With DFT-PBEsol, we obtain for β-GeTe (+3% (001) biaxial strain) an average in-plane stress (σxx + σyy)/2 (tensile > 0) of 4.216 GPa.